Simulation summary

* NV⁻ center with one Ge atom at a side site in diamond containing 3% ¹³C under (−1, −1, 0)% strain: PBE (216 sites) and PyCCE mean number of nuclear memory spins per centre 0.956, FID time T2* 0.513 µs